Simulation summary

r²SCAN gives orthorhombic SnP2N4 [Cmm2] a volume of 13.7 Å3/atom.
r²SCAN gives Hf2Fe3Co [R-3m] a volume of 14.3 Å3/atom.